amorphous InGaO_x (In/Ga = 1/2), In atom (neighbours O at 2.07, 2.09, 2.11, 2.18 and 2.25 Å; nearest metal Ga at 3.08 Å; 4.05 Å from the defect) at an O vacancy (charge +1; the missing O was bonded to 1 In and 3 Ga; nearest metals In at 2.0 Å, Ga at 2.1 Å, Ga at 2.2 Å, Ga at 2.4 Å and Ga at 3.1 Å) by HSE06 on r2SCAN geometries (remark: not checked against measurements; a learned potential made the glass; this method's Ga and In couplings were 30 to 70% too small in two measured radicals; the isotropic part lacks core polarization; this form is never the stable one in HSE06) → isotropic hyperfine interaction with the indium-115 nucleus 63.2 MHz, principal ¹¹⁵In hyperfine coupling constant of least magnitude 62.4 MHz, principal hyperfine parameter A_ii of ¹¹⁵In (second largest in magnitude) 62.6 MHz, largest-magnitude principal value of the ¹¹⁵In hyperfine tensor 64.5 MHz
underdense amorphous InGaZnO₄ of density 5.24 g/cm³, In atom (neighbours O at 2.09, 2.10 and 2.15 Å; H at 1.75 Å; nearest metal Ga at 3.05 Å; 1.75 Å from the defect) at an O vacancy holding one H (charge 0; as H on metal; the missing O was bonded to 2 In and 2 Zn; nearest metals In at 2.1 Å, Zn at 2.4 Å, In at 2.4 Å, Zn at 2.6 Å and Ga at 4.1 Å) by LAK on r2SCAN geometries (remark: not checked against measurements; a learned potential made the glass; the isotropic part lacks core polarization; this form is never the stable one in HSE06) → isotropic hyperfine interaction with the indium-115 nucleus 875 MHz, principal ¹¹⁵In hyperfine coupling constant of least magnitude 854 MHz, principal hyperfine parameter A_ii of ¹¹⁵In (second largest in magnitude) 855 MHz, largest-magnitude principal value of the ¹¹⁵In hyperfine tensor 917 MHz
a-InGaZnO (In:Ga:Zn = 4:2:3), In atom (neighbours O at 2.04, 2.04, 2.06 and 2.07 Å; nearest metal Ga at 3.26 Å; 4.85 Å from the defect) at an O vacancy (charge +1; the missing O was bonded to 1 In, 1 Ga and 1 Zn; nearest metals Ga at 1.9 Å, Zn at 2.4 Å, In at 2.5 Å, Zn at 2.9 Å and In at 3.5 Å) by HSE06 on r2SCAN geometries (remark: not checked against measurements; a learned potential made the glass; it may ionize in a larger cell; this method's Ga and In couplings were 30 to 70% too small in two measured radicals; the isotropic part lacks core polarization; this form is never the stable one in HSE06) → isotropic hyperfine interaction with the indium-115 nucleus 161 MHz, principal ¹¹⁵In hyperfine coupling constant of least magnitude 159 MHz, principal hyperfine parameter A_ii of ¹¹⁵In (second largest in magnitude) 159 MHz, largest-magnitude principal value of the ¹¹⁵In hyperfine tensor 166 MHz
a-InGaZnO (In:Ga:Zn = 5:1:6), In atom (neighbours O at 2.01, 2.06, 2.19, 2.20 and 2.40 Å; nearest metal In at 3.17 Å; 3.94 Å from the defect) at an O vacancy holding two H (charge +1; as one H on metal and a hydroxyl; the missing O was bonded to 2 In and 1 Ga; nearest metals Ga at 1.9 Å, In at 2.4 Å, In at 2.5 Å, Zn at 3.2 Å and Zn at 3.7 Å) by LAK on r2SCAN geometries (remark: not checked against measurements; a learned potential made the glass; the isotropic part lacks core polarization; this form is never the stable one in HSE06) → isotropic hyperfine interaction with the indium-115 nucleus 65.6 MHz, principal ¹¹⁵In hyperfine coupling constant of least magnitude 63.6 MHz, principal hyperfine parameter A_ii of ¹¹⁵In (second largest in magnitude) 64.2 MHz, largest-magnitude principal value of the ¹¹⁵In hyperfine tensor 69.1 MHz
amorphous InZnO_x (In/Zn = 1/2), In atom (neighbours O at 2.11, 2.14, 2.14, 2.17 and 2.27 Å; H at 2.18 Å; nearest metal Zn at 3.03 Å; 2.18 Å from the defect) at interstitial H (charge 0; as H on metal; nearest metals Zn at 1.7 Å, In at 2.2 Å, Zn at 2.3 Å, Zn at 2.7 Å and In at 3.2 Å) by LAK on r2SCAN geometries (remark: a learned potential made the glass; the structure isn't a minimum in HSE06; the isotropic part lacks core polarization; this form is never the stable one in HSE06) → isotropic hyperfine interaction with the indium-115 nucleus -133 MHz, principal ¹¹⁵In hyperfine coupling constant of least magnitude -126 MHz, principal hyperfine parameter A_ii of ¹¹⁵In (second largest in magnitude) -134 MHz, largest-magnitude principal value of the ¹¹⁵In hyperfine tensor -137 MHz
a-InGaZnO (In:Ga:Zn = 2:1:1), metal with the most spin at an O vacancy (charge +1) by LAK on r2SCAN geometries (remark: not checked against measurements; a learned potential made the glass; the isotropic part lacks core polarization; such forms are almost never the stable ones; most sites may ionize in a larger cell) → isotropic ¹¹⁵In hyperfine coupling (mean over 17 sites where that is In) 2428 MHz, ¹¹⁵In isotropic hyperfine parameter a_iso (lower end of the range over 17 sites where that metal is In) 1203 MHz, isotropic hyperfine coupling constant (hfcc) of indium-115, maximum for the 17 sites in which that atom is indium 4073 MHz, scatter (1σ) of the isotropic ¹¹⁵In hyperfine coupling (over 17 sites where that is In) 1003 MHz, isotropic ¹¹⁵In hyperfine coupling (mean over the 10 sites where it's bonded to 4 O) 2798 MHz, isotropic ¹¹⁵In hyperfine coupling (mean over the 7 sites where it's bonded to 5 O) 1900 MHz
amorphous In-Ga-Zn oxide (In:Ga:Zn = 1:1:2), In atom (neighbours O at 2.06, 2.15, 2.19, 2.23, 2.25 and 2.34 Å; nearest metal Zn at 3.01 Å; 4.73 Å from the defect) at an O vacancy (charge +1; the missing O was bonded to 2 In and 2 Zn; nearest metals In at 2.0 Å, Zn at 2.0 Å, In at 2.5 Å, Zn at 2.6 Å and Zn at 3.5 Å) by LAK on r2SCAN geometries (remark: not checked against measurements; a learned potential made the glass; the isotropic part lacks core polarization; this form is never the stable one in HSE06) → isotropic hyperfine interaction with the indium-115 nucleus 43.5 MHz, principal ¹¹⁵In hyperfine coupling constant of least magnitude 42.9 MHz, principal hyperfine parameter A_ii of ¹¹⁵In (second largest in magnitude) 43.3 MHz, largest-magnitude principal value of the ¹¹⁵In hyperfine tensor 44.4 MHz
amorphous InGaO_x (In/Ga = 3/1), In atom (neighbours O at 2.09, 2.10, 2.13, 2.21 and 2.21 Å; nearest metal In at 3.24 Å; 2.32 Å from the defect) at an O vacancy (charge +1; the missing O was bonded to 3 In and 1 Ga; nearest metals Ga at 1.8 Å, In at 2.3 Å, In at 2.4 Å, In at 3.2 Å and In at 3.7 Å) by HSE06 on r2SCAN geometries (remark: not checked against measurements; a learned potential made the glass; it may ionize in a larger cell; this method's Ga and In couplings were 30 to 70% too small in two measured radicals; the isotropic part lacks core polarization; this form is never the stable one in HSE06) → isotropic hyperfine interaction with the indium-115 nucleus 182 MHz, principal ¹¹⁵In hyperfine coupling constant of least magnitude 170 MHz, principal hyperfine parameter A_ii of ¹¹⁵In (second largest in magnitude) 172 MHz, largest-magnitude principal value of the ¹¹⁵In hyperfine tensor 203 MHz
a-InGaZnO (In:Ga:Zn = 2:1:3), In atom (neighbours O at 2.08, 2.08, 2.12, 2.15 and 2.33 Å; nearest metal Ga at 3.00 Å; 4.99 Å from the defect) at an O vacancy (charge +1; the missing O was bonded to 1 In and 2 Zn; nearest metals Zn at 1.5 Å, In at 2.0 Å, Zn at 2.6 Å, Zn at 3.3 Å and Zn at 3.4 Å) by LAK on r2SCAN geometries (remark: not checked against measurements; a learned potential made the glass; it may ionize in a larger cell; the isotropic part lacks core polarization; this form is never the stable one in HSE06) → isotropic hyperfine interaction with the indium-115 nucleus 84.0 MHz, principal ¹¹⁵In hyperfine coupling constant of least magnitude 81.0 MHz, principal hyperfine parameter A_ii of ¹¹⁵In (second largest in magnitude) 82.0 MHz, largest-magnitude principal value of the ¹¹⁵In hyperfine tensor 88.0 MHz
a-InGaZnO (In:Ga:Zn = 3:1:2), In atom (neighbours O at 2.10, 2.11, 2.12 and 2.19 Å; nearest metal In at 2.94 Å; 2.21 Å from the defect) at an O vacancy holding one H (charge 0; as H on metal; the missing O was bonded to 3 In and 1 Ga; nearest metals In at 2.0 Å, Ga at 2.1 Å, In at 2.2 Å, In at 2.3 Å and Zn at 3.2 Å) by LAK on r2SCAN geometries (remark: not checked against measurements; a learned potential made the glass; it may ionize in a larger cell; the isotropic part lacks core polarization; this form is never the stable one in HSE06) → isotropic hyperfine interaction with the indium-115 nucleus 2019 MHz, principal ¹¹⁵In hyperfine coupling constant of least magnitude 1944 MHz, principal hyperfine parameter A_ii of ¹¹⁵In (second largest in magnitude) 1946 MHz, largest-magnitude principal value of the ¹¹⁵In hyperfine tensor 2167 MHz
a-InGaZnO (In:Ga:Zn = 1:1:4), In atom (neighbours O at 2.11, 2.16, 2.19, 2.30, 2.31 and 2.33 Å; nearest metal Zn at 3.01 Å; 4.56 Å from the defect) at an O vacancy (charge +1; the missing O was bonded to 1 Ga and 2 Zn; nearest metals Zn at 1.8 Å, Ga at 1.9 Å, Zn at 2.3 Å, Zn at 3.5 Å and Zn at 3.6 Å) by HSE06 on r2SCAN geometries (remark: not checked against measurements; a learned potential made the glass; this method's Ga and In couplings were 30 to 70% too small in two measured radicals; the isotropic part lacks core polarization; this form is never the stable one in HSE06) → isotropic hyperfine interaction with the indium-115 nucleus 53.3 MHz, principal ¹¹⁵In hyperfine coupling constant of least magnitude 50.1 MHz, principal hyperfine parameter A_ii of ¹¹⁵In (second largest in magnitude) 50.5 MHz, largest-magnitude principal value of the ¹¹⁵In hyperfine tensor 59.2 MHz
a-InGaZnO (In:Ga:Zn = 3:1:1), In atom (neighbours O at 2.06, 2.10, 2.12, 2.17 and 2.30 Å; nearest metal In at 3.23 Å; 4.41 Å from the defect) at an O vacancy (charge +1; the missing O was bonded to 3 In and 1 Ga; nearest metals In at 1.9 Å, Ga at 2.0 Å, In at 2.7 Å, In at 2.7 Å and In at 3.6 Å) by LAK on r2SCAN geometries (remark: not checked against measurements; a learned potential made the glass; the isotropic part lacks core polarization; this form is never the stable one in HSE06) → isotropic hyperfine interaction with the indium-115 nucleus 98.0 MHz, principal ¹¹⁵In hyperfine coupling constant of least magnitude 94.0 MHz, principal hyperfine parameter A_ii of ¹¹⁵In (second largest in magnitude) 95.0 MHz, largest-magnitude principal value of the ¹¹⁵In hyperfine tensor 105 MHz
a-InGaZnO (In:Ga:Zn = 2:3:1), metal with the most spin at an O vacancy (charge +1) by LAK on r2SCAN geometries (remark: not checked against measurements; a learned potential made the glass; the isotropic part lacks core polarization; such forms are almost never the stable ones; some sites may ionize in a larger cell) → isotropic ¹¹⁵In hyperfine coupling (mean over 9 sites where that is In) 4546 MHz, ¹¹⁵In isotropic hyperfine parameter a_iso (lower end of the range over 9 sites where that metal is In) 2060 MHz, isotropic hyperfine coupling constant (hfcc) of indium-115, maximum for the 9 sites in which that atom is indium 6915 MHz, scatter (1σ) of the isotropic ¹¹⁵In hyperfine coupling (over 9 sites where that is In) 1849 MHz, isotropic ⁶⁹Ga hyperfine coupling (mean over 16 sites where that is Ga) 1976 MHz, isotropic ⁶⁹Ga hyperfine coupling (lowest of 16 sites where that is Ga) 815 MHz
amorphous InGaO_x (In/Ga = 1/5), In atom (neighbours O at 2.02, 2.02, 2.07 and 2.09 Å; nearest metal Ga at 3.37 Å; 5.76 Å from the defect) at interstitial H (charge 0; as a hydroxyl; nearest metals Ga at 2.1 Å, Ga at 2.4 Å, In at 2.7 Å, Ga at 2.7 Å and Ga at 3.3 Å) by HSE06 on r2SCAN geometries (remark: not checked against measurements; a learned potential made the glass; this method's Ga and In couplings were 30 to 70% too small in two measured radicals; the isotropic part lacks core polarization; this form is never the stable one in HSE06) → isotropic hyperfine interaction with the indium-115 nucleus 34.2 MHz, principal ¹¹⁵In hyperfine coupling constant of least magnitude 34.0 MHz, principal hyperfine parameter A_ii of ¹¹⁵In (second largest in magnitude) 34.1 MHz, largest-magnitude principal value of the ¹¹⁵In hyperfine tensor 34.6 MHz
a-InGaZnO (In:Ga:Zn = 1:2:1), In atom (neighbours O at 2.13, 2.13, 2.14, 2.16, 2.22 and 2.44 Å; nearest metal Zn at 3.02 Å; 3.61 Å from the defect) at an O vacancy (charge +1; the missing O was bonded to 3 Ga; nearest metals Ga at 1.8 Å, Ga at 1.9 Å, Ga at 2.1 Å, Zn at 2.7 Å and Ga at 3.6 Å) by r2SCAN meta-GGA (remark: not checked against measurements; a learned potential made the glass; this method's Ga and In couplings were 30 to 70% too small in two measured radicals; the isotropic part lacks core polarization; this form is never the stable one in HSE06) → isotropic hyperfine interaction with the indium-115 nucleus 48.3 MHz, principal ¹¹⁵In hyperfine coupling constant of least magnitude 45.7 MHz, principal hyperfine parameter A_ii of ¹¹⁵In (second largest in magnitude) 46.2 MHz, largest-magnitude principal value of the ¹¹⁵In hyperfine tensor 53.0 MHz
amorphous In-Zn oxide (In:Zn = 1:3), In atom (neighbours O at 2.11, 2.14, 2.16, 2.17 and 2.30 Å; nearest metal Zn at 3.02 Å; 2.6 Å from the defect) at an O vacancy (charge +1; the missing O was bonded to 1 In and 3 Zn; nearest metals Zn at 1.9 Å, Zn at 2.0 Å, Zn at 2.4 Å, In at 2.6 Å and Zn at 3.1 Å) by r2SCAN meta-GGA (remark: not checked against measurements; a learned potential made the glass; it may ionize in a larger cell; this method's Ga and In couplings were 30 to 70% too small in two measured radicals; the isotropic part lacks core polarization; this form is never the stable one in HSE06) → isotropic hyperfine interaction with the indium-115 nucleus 140 MHz, principal ¹¹⁵In hyperfine coupling constant of least magnitude 136 MHz, principal hyperfine parameter A_ii of ¹¹⁵In (second largest in magnitude) 137 MHz, largest-magnitude principal value of the ¹¹⁵In hyperfine tensor 146 MHz